Calculated properties

PBEsol predicts that MgZnC2N4 (space group R-3m) has a B_0 of 113 GPa.
As measured, NbS2 (phase not stated) has a bulk modulus of 57 GPa. HSE06+D3(BJ) predicts that 2H-niobium disulphide (starting from the 2H polytype with trigonal prismatic coordination) has a B_0 of 66 GPa.